Simulation summary

r2SCAN + SOC predicts that GaAlSb2 [I-42d] has a valence split off energy of 0.68 eV, a valence spin splitting of 0.00 meV and a conduction spin splitting of 11 meV. r2SCAN + SOC gives Na3CeSc3Se8 [R-3m] a valence split off energy of 0.32 eV, a valence spin splitting of 0.00 meV, a valence spin splitting coefficient α of 0.00 eV Å, a conduction spin splitting of 0.00 meV and a conduction spin splitting coefficient α of 0.00 eV Å. r2SCAN + SOC predicts that MgCdS2 [Cm] has a valence split off energy of 0.062 eV, a valence spin splitting of 0.00 meV, a valence spin splitting coefficient α of 0.06 eV Å and a conduction spin splitting of 0.00 meV. r2SCAN + SOC predicts that half-Heusler ScNiSb [F-43m] has a valence split off energy of 0.10 eV, a valence spin splitting of 0.00 meV, a conduction spin splitting of 3 meV and a conduction spin splitting coefficient α of 0.14 eV Å. r2SCAN + SOC predicts that LaHTe [P-6m2] has a valence split off energy of 0.61 eV, a valence spin splitting of 0.00 meV and a conduction spin splitting of 0.00 meV. r2SCAN + SOC gives Cs2KRhF6 [Fm-3m] a valence split off energy of 0.24 eV, a valence spin splitting of 0.00 meV, a valence spin splitting coefficient α of 0.00 eV Å, a conduction spin splitting of 0.00 meV and a conduction spin splitting coefficient α of 0.00 eV Å. r2SCAN + SOC predicts that BaAgSeBr [R-3m] has a valence split off energy of 0.18 eV, a valence spin splitting of 0.00 meV, a valence spin splitting coefficient α of 0.00 eV Å, a conduction spin splitting of 0.00 meV and a conduction spin splitting coefficient α of 0.00 eV Å. r2SCAN + SOC predicts that Li2BeSiTe4 [I-4] has a valence split off energy of 0.86 eV, a valence spin splitting of 14 meV, a valence spin splitting coefficient α of 0.32 eV Å, a conduction spin splitting of 0.00 meV and a conduction spin splitting coefficient α of 0.06 eV Å. r2SCAN + SOC gives cubic K3Bi a valence split off energy of 1.45 eV, a valence spin splitting of 0.00 meV, a valence spin splitting coefficient α of 0.00 eV Å, a conduction spin splitting of 0.00 meV and a conduction spin splitting coefficient α of 0.00 eV Å. r2SCAN + SOC predicts that TaMnFeSi [F-43m] has a valence split off energy of 0.053 eV, a valence spin splitting of 0.00 meV, a conduction spin splitting of 0.00 meV and a conduction spin splitting coefficient α of 0.06 eV Å. r2SCAN + SOC predicts that AgMg2GaTe4 [I-42m] has a valence split off energy of 0.68 eV, a valence spin splitting of 5 meV, a valence spin splitting coefficient α of 0.22 eV Å, a conduction spin splitting of 0.00 meV and a conduction spin splitting coefficient α of 0.06 eV Å. r2SCAN + SOC predicts that Zn8TeSe7 [F-43m] has a valence split off energy of 0.50 eV, a valence spin splitting of 0.00 meV and a conduction spin splitting of 0.00 meV. r2SCAN + SOC gives Cs4HfSe4 [I-42m] a valence split off energy of 0.21 eV, a valence spin splitting of 10 meV, a conduction spin splitting of 9 meV and a conduction spin splitting coefficient α of 0.17 eV Å. r2SCAN + SOC gives Cu2MoO4 [Fd-3m] a valence split off energy of 0.046 eV, a valence spin splitting of 0.00 meV, a valence spin splitting coefficient α of 0.00 eV Å, a conduction spin splitting of 0.00 meV and a conduction spin splitting coefficient α of 0.00 eV Å. r2SCAN + SOC predicts that Ga4Sb3As [I-42m] has a valence split off energy of 0.61 eV, a valence spin splitting of 0.00 meV and a conduction spin splitting of 0.00 meV. r2SCAN + SOC predicts that KSrCoH6 [F-43m] has a valence split off energy of 0.094 eV, a valence spin splitting of 0.00 meV and a conduction spin splitting of 0.00 meV. r2SCAN + SOC gives CsRb4K3F8 [R-3m] a valence split off energy of 0.17 eV, a valence spin splitting of 0.00 meV, a valence spin splitting coefficient α of 0.00 eV Å, a conduction spin splitting of 0.00 meV and a conduction spin splitting coefficient α of 0.00 eV Å. r2SCAN + SOC gives K2NaCoH6 [Fm-3m] a valence split off energy of 0.10 eV, a valence spin splitting of 0.00 meV, a valence spin splitting coefficient α of 0.00 eV Å, a conduction spin splitting of 0.00 meV and a conduction spin splitting coefficient α of 0.00 eV Å. r2SCAN + SOC predicts that Li3PtIn3O8 [R-3m] has a valence split off energy of 0.35 eV, a valence spin splitting of 0.00 meV, a valence spin splitting coefficient α of 0.00 eV Å, a conduction spin splitting of 0.00 meV and a conduction spin splitting coefficient α of 0.00 eV Å. r2SCAN + SOC gives Li3Sc3TiS8 [R-3m] a valence split off energy of 0.099 eV, a valence spin splitting of 0.00 meV, a valence spin splitting coefficient α of 0.00 eV Å, a conduction spin splitting of 0.00 meV and a conduction spin splitting coefficient α of 0.00 eV Å. r2SCAN + SOC gives GeF4 [I-43m] a valence split off energy of 0.033 eV, a valence spin splitting of 0.00 meV and a conduction spin splitting of 0.00 meV. r2SCAN + SOC gives AgHg2AlSe4 [I-42m] a valence split off energy of 0.22 eV, a valence spin splitting of 21 meV, a valence spin splitting coefficient α of 0.27 eV Å, a conduction spin splitting of 0.00 meV and a conduction spin splitting coefficient α of 0.21 eV Å. r2SCAN + SOC gives K3LaY2Se6 [C2/m] a valence split off energy of 0.39 eV, a valence spin splitting of 0.00 meV, a valence spin splitting coefficient α of 0.00 eV Å, a conduction spin splitting of 0.00 meV and a conduction spin splitting coefficient α of 0.00 eV Å. r2SCAN + SOC gives Mg6SeS5 [C2/m] a valence split off energy of 0.17 eV, a valence spin splitting of 0.00 meV, a valence spin splitting coefficient α of 0.00 eV Å, a conduction spin splitting of 0.00 meV and a conduction spin splitting coefficient α of 0.00 eV Å.